{"compound": "otherwise H-covered Ge(001)-2×1", "system": "reaction SnH3* + H* → SnH2* + H2(g) (elimination from an adsorbed fragment; the group's H leaves with the other site's H) at the two atoms of one dimer (Ge-SnH3 and Ge-H), 2.56 nm² cell", "method": "transition-state theory on RPBE//r²SCAN+rVV10", "remark": "not checked against measurements", "log10 of the rate constant of crossing the barrier in s⁻¹ (300 °C)": 2.1, "log10 of the rate constant of crossing the barrier in s⁻¹ (400 °C)": 3.8, "log10 of the rate constant of crossing the barrier in s⁻¹ (500 °C)": 5.1}
{"compound": "(100) surface of Si0.5Ge0.5 in the 2×1 reconstruction with one F at each end of every dimer", "system": "etch step (*GeF)(*Si)2SiF + HF(g) → (*Si)2SiF2 + *GeHF (HF breaking the Si-Ge dimer bond), Si site with initial bond lengths Si–F 1.60 Å, Si–Si 2.35 and 2.36 Å, Si–Ge 2.47 Å, cleavage of the 2.47 Å bond, 1.22 nm² surface cell", "method": "transition-state theory on rev-vdW-DF2//r²SCAN+rVV10", "remark": "r2SCAN+rVV10 missed its lab check on barriers; one random arrangement of the alloy", "log10 of the rate constant of crossing the barrier in s⁻¹ (from the adsorbed state, 25 °C)": -8.1, "log10 of the rate constant of crossing the barrier in s⁻¹ (from the adsorbed state, 250 °C)": 0.8, "log10 of the rate constant of crossing the barrier in s⁻¹ (from the adsorbed state, 600 °C)": 5.6}
{"compound": "(0001)-oriented beta-Si3N4 with surface concentrations of 6.0 NH2/nm2 and 6.0 NH/nm2", "system": "reaction Ta-N-H* + TaCl5 → Ta-N-TaCl4* + HCl (next cycle's ligand exchange; following N-H* + TaCl5 → N-TaCl4* + HCl and then N-TaCl4* + NH3 → N-TaCl3(NH2)* + HCl and then N-TaCl3(NH2)* + NH3 → N-TaCl2(NH2)2* + HCl and then N-TaCl2(NH2)2* + NH3 → N-TaCl(NH2)3* + HCl and then N-TaCl(NH2)3* + NH3 → N-Ta(NH2)4* + HCl; the grafted Ta is bonded to one NH of the surface), calculated in a cell of 1.50 square nanometers", "method": "transition-state theory on RPBE//r²SCAN+rVV10", "remark": "r2SCAN+rVV10 missed its lab check on barriers; a lower path may exist; the saddle may be that of another motion", "log10 of the rate constant of crossing the barrier in s⁻¹ (from the adsorbed state, 100 °C)": 4.9, "log10 of the rate constant of crossing the barrier in s⁻¹ (from the adsorbed state, 200 °C)": 6.8, "log10 of the rate constant of crossing the barrier in s⁻¹ (from the adsorbed state, 300 °C)": 7.9, "log10 of the rate constant of crossing the barrier in s⁻¹ (from the adsorbed state, 400 °C)": 8.8}
{"compound": "amorphous SiO2 with 4.1 OH/nm²", "system": "reaction O-H* + O-Ni(C5H5)* → (O)2Ni* + CpH (later ligand exchange; following O-H* + NiCp2 → O-Ni(C5H5)* + CpH; the grafted Ni is bonded to one O and one OH of the surface), cell cross-section 1.45 nm² parallel to the surface", "method": "transition-state theory on HSE06-D3(BJ)//r²SCAN+rVV10", "remark": "r2SCAN+rVV10 missed its lab check on barriers; a higher saddle may lie on the way; a lower path may exist; one patch of a glass that a learned potential made; the products lie above the transition state", "log10 of the rate constant of crossing the barrier in s⁻¹ (100 °C)": -2.4, "log10 of the rate constant of crossing the barrier in s⁻¹ (200 °C)": 0.8, "log10 of the rate constant of crossing the barrier in s⁻¹ (300 °C)": 2.9, "log10 of the rate constant of crossing the barrier in s⁻¹ (400 °C)": 4.4}
{"compound": "Si(100)-2×1 saturated with coadsorbed OH and H (one pair per dimer, all OH on one side of the row)", "system": "reaction O-H* + O-SiH3* → (O)2SiH2* + H2 (later ligand exchange; following O-H* + SiH3(NiPr2) → O-SiH3* + HNiPr2; the grafted Si is bonded to one O of the surface), calculated in a cell of 1.18 square nanometers", "method": "transition-state theory on HSE06-D3(BJ)//r²SCAN+rVV10", "remark": "r2SCAN+rVV10 missed its lab check on barriers; may be largely strain", "log10 of the rate constant of crossing the barrier in s⁻¹ (100 °C)": -9.9, "log10 of the rate constant of crossing the barrier in s⁻¹ (200 °C)": -5.5, "log10 of the rate constant of crossing the barrier in s⁻¹ (300 °C)": -2.6, "log10 of the rate constant of crossing the barrier in s⁻¹ (400 °C)": -0.6}
{"compound": "bare Cu2O(111)", "system": "reaction ZnEt2 → ZnEt* + Et* (dissociative adsorption), calculated in a cell of 1.24 square nanometers", "method": "transition-state theory on r²SCAN+rVV10", "remark": "this method missed its lab check on barriers; the reference surface relaxed to a lower form", "log10 of the rate constant of crossing the barrier in s⁻¹ (from the adsorbed state, 100 °C)": 7.0, "log10 of the rate constant of crossing the barrier in s⁻¹ (from the adsorbed state, 200 °C)": 8.4, "log10 of the rate constant of crossing the barrier in s⁻¹ (from the adsorbed state, 300 °C)": 9.3, "log10 of the rate constant of crossing the barrier in s⁻¹ (from the adsorbed state, 400 °C)": 10.0}
{"compound": "otherwise H-covered InN(0001)", "system": "reaction In(CH3)3(g) + NH2* → NH(In(CH3)2)* + CH4(g) (exchange with a surface group; the two bonds swap partners) at a surface In atom, H on three top atoms in four, a neighbouring In bears H, 1.30 nm² cell", "method": "transition-state theory on rev-vdW-DF2//r²SCAN+rVV10", "remark": "not checked against measurements; a lower path may exist; the surface rearranged as it relaxed", "log10 of the rate constant of crossing the barrier in s⁻¹ (from the adsorbed state, 400 °C)": 4.4, "log10 of the rate constant of crossing the barrier in s⁻¹ (from the adsorbed state, 550 °C)": 5.8, "log10 of the rate constant of crossing the barrier in s⁻¹ (from the adsorbed state, 700 °C)": 6.8}
{"compound": "surface-fluorinated bixbyite In2O3(111) (F coverage: 3.4 atoms/nm²)", "system": "ligand transfer F* + Zn(CH3)2 → CH3* + ZnF(CH3), which hands CH3 to a top In atom (originally bonded to 3 O and 3 F), simulation cell with a 1.78 nm² cross-section parallel to the surface", "method": "transition-state theory on HSE06-D3(BJ)//r²SCAN+rVV10", "remark": "r2SCAN+rVV10 missed its lab check on barriers; a higher saddle may lie on the way; the barrier may be largely the molecule's release from another site; the products lie above the transition state; the reagent may bind far more strongly at the surface's O", "log10 of the rate constant of crossing the barrier in s⁻¹ (from the adsorbed state, 150 °C)": -0.9, "log10 of the rate constant of crossing the barrier in s⁻¹ (from the adsorbed state, 250 °C)": 1.7, "log10 of the rate constant of crossing the barrier in s⁻¹ (from the adsorbed state, 350 °C)": 3.5}
{"compound": "α-Al2O3(0001) bearing 15.3 bridging OH per nm² (hydroxylated)", "system": "reaction O-H* + O-Ta(NMe2)4* → (O)2Ta(NMe2)3* + HNMe2 (later ligand exchange; following O-H* + Ta(NMe2)5 → O-Ta(NMe2)4* + HNMe2; the grafted Ta is bonded to one O of the surface), calculated in a cell of 1.37 square nanometers", "method": "transition-state theory on rev-vdW-DF2//r²SCAN+rVV10", "remark": "r2SCAN+rVV10 missed its lab check on barriers; a lower path may exist", "log10 of the rate constant of crossing the barrier in s⁻¹ (100 °C)": 6.4, "log10 of the rate constant of crossing the barrier in s⁻¹ (200 °C)": 7.8, "log10 of the rate constant of crossing the barrier in s⁻¹ (300 °C)": 8.7, "log10 of the rate constant of crossing the barrier in s⁻¹ (400 °C)": 9.4}
{"compound": "stepped 4H-SiC(0001) surface with bilayer steps, H-terminated except at the reaction site", "system": "reaction SiH3* + H* → SiH2* + H2(g) (elimination from an adsorbed fragment; the group's H leaves with the other site's H) at an atom of a step's edge and a top atom bonded to it (C-SiH3 and Si-H), cell cross-section 2.62 nm² parallel to the surface", "method": "transition-state theory on ωB97M-V//r²SCAN+rVV10 with a CCSD(T) cluster correction", "remark": "not checked against measurements", "log10 of the rate constant of crossing the barrier in s⁻¹ (from the start of the path, 1100 °C)": 1.0, "log10 of the rate constant of crossing the barrier in s⁻¹ (from the start of the path, 1350 °C)": 3.0, "log10 of the rate constant of crossing the barrier in s⁻¹ (from the start of the path, 1600 °C)": 4.4}
{"compound": "bare (-111) surface of monoclinic HfO2", "system": "reaction ZnEt2 → ZnEt* + Et* (dissociative adsorption), calculated in a cell of 1.31 square nanometers", "method": "transition-state theory on rev-vdW-DF2//r²SCAN+rVV10", "remark": "r2SCAN+rVV10 missed its lab check on barriers; a higher saddle may lie on the way; a lower path may exist", "log10 of the rate constant of crossing the barrier in s⁻¹ (from the adsorbed state, 100 °C)": 3.7, "log10 of the rate constant of crossing the barrier in s⁻¹ (from the adsorbed state, 200 °C)": 5.5, "log10 of the rate constant of crossing the barrier in s⁻¹ (from the adsorbed state, 300 °C)": 6.7, "log10 of the rate constant of crossing the barrier in s⁻¹ (from the adsorbed state, 400 °C)": 7.6}
{"compound": "TiN(111) surface with every next-layer N site occupied by NH", "system": "reaction N-H* + ZrCl4 → N-ZrCl3* + HCl (first ligand exchange), cell cross-section 0.93 nm² parallel to the surface", "method": "transition-state theory on rev-vdW-DF2//r²SCAN+rVV10", "remark": "r2SCAN+rVV10 missed its lab check on barriers", "log10 of the rate constant of crossing the barrier in s⁻¹ (from the adsorbed state, 100 °C)": 8.4, "log10 of the rate constant of crossing the barrier in s⁻¹ (from the adsorbed state, 200 °C)": 9.3, "log10 of the rate constant of crossing the barrier in s⁻¹ (from the adsorbed state, 300 °C)": 10.0, "log10 of the rate constant of crossing the barrier in s⁻¹ (from the adsorbed state, 400 °C)": 10.5}
{"compound": "otherwise clean AlAs(110)", "system": "reaction H* + H* → H2(g) (recombinative desorption) at two top atoms that face each other across a trough (Al-H and As-H), 1.36 nm² cell", "method": "transition-state theory on HSE06-D3(BJ)//r²SCAN+rVV10", "remark": "r2SCAN+rVV10 missed its lab check on barriers", "log10 of the rate constant of crossing the barrier in s⁻¹ (400 °C)": 8.5, "log10 of the rate constant of crossing the barrier in s⁻¹ (550 °C)": 9.3, "log10 of the rate constant of crossing the barrier in s⁻¹ (700 °C)": 9.9}
{"compound": "defective α-AlF3(01-12) surface with one AlF3 added as an ad-unit", "system": "ligand transfer F* + Hhfac → hfac* + HF, which hands hfac to the added Al atom (originally bonded to 5 F), simulation cell with a 1.92 nm² cross-section parallel to the surface", "method": "transition-state theory on rev-vdW-DF2//r²SCAN+rVV10", "remark": "r2SCAN+rVV10 missed its lab check on barriers; a higher saddle may lie on the way; a lower path may exist; the barrier may be largely the molecule's release from another site; the products lie above the transition state", "log10 of the rate constant of crossing the barrier in s⁻¹ (from the adsorbed state, 150 °C)": -11.2, "log10 of the rate constant of crossing the barrier in s⁻¹ (from the adsorbed state, 250 °C)": -6.6, "log10 of the rate constant of crossing the barrier in s⁻¹ (from the adsorbed state, 350 °C)": -3.5}
{"compound": "hydroxylated rutile-phase SnO2(110) bearing 4.7 terminal and 4.7 bridging OH groups per nm²", "system": "reaction O-InEt2* + H2O → O-InEt(OH)* + C2H6 (co-reactant's ligand exchange; following O-H* + InEt3 → O-InEt2* + C2H6; the grafted In is bonded to one O and one OH of the surface), cell cross-section 1.29 nm² parallel to the surface", "method": "transition-state theory on RPBE//r²SCAN+rVV10", "remark": "r2SCAN+rVV10 missed its lab check on barriers; a higher saddle may lie on the way; sensitive to the slab's thickness", "log10 of the rate constant of crossing the barrier in s⁻¹ (from the adsorbed state, 300 °C)": 4.3, "log10 of the rate constant of crossing the barrier in s⁻¹ (from the adsorbed state, 400 °C)": 5.6}
{"compound": "otherwise bare GaAs(110)", "system": "reaction SiH3* → SiH2* + H* (decomposition of an adsorbed fragment; the group's H moves to a surface Ga atom that is two bonds from its site, and its Si atom bonds to a surface As atom that is three or more bonds from its site) at two bonded surface atoms (Ga-SiH3 and As-H), cell cross-section 1.35 nm² parallel to the surface", "method": "transition-state theory on ωB97M-V//r²SCAN+rVV10", "remark": "r2SCAN+rVV10 missed its lab check on barriers", "log10 of the rate constant of crossing the barrier in s⁻¹ (400 °C)": 2.2, "log10 of the rate constant of crossing the barrier in s⁻¹ (550 °C)": 4.0, "log10 of the rate constant of crossing the barrier in s⁻¹ (700 °C)": 5.2}